Simulation summary

When Rb2CuI2Cl2 (Cmce) is calculated with r2SCAN+rVV10, the formation enthalpy is -1.39 eV per atom. When BaBi4Cu3O12 (Im-3) is calculated with DFT-r2SCAN, the formation enthalpy is -1.18 eV per atom. When MgCo2B2 (I4/mmm) is calculated with DFT-r2SCAN, the formation enthalpy is -0.23 eV per atom. When RbPdNp2S4 (Cmcm) is calculated with DFT-r2SCAN, the formation enthalpy is -1.73 eV per atom. When Ca4Ir3 (C2/c) is calculated with DFT-r2SCAN, the formation enthalpy is -0.42 eV per atom. We ran DFT-r2SCAN on Ce2ON (R-3m) and found that its formation enthalpy is -2.45 eV per atom. When FeCoRhGa (F-43m) is calculated with DFT-r2SCAN, the formation enthalpy is -0.41 eV per atom. We ran DFT-r2SCAN on SrNiZn (C2/m) and found that its formation enthalpy is -0.14 eV per atom.